Computed values

r2SCAN meta-GGA gives tetragonal PdHf (P4/nmm, #129) (remark: doubtful) an average nearest-neighbor distance of 2.749 angstrom.

r2SCAN meta-GGA gives In2AlAs3 (P3m1) (on the lattice of In2AlP3) an average nearest-neighbor distance of 2.461 angstrom and a ⟨d⟩ from the As site to its 4 NNs of 2.496 angstrom.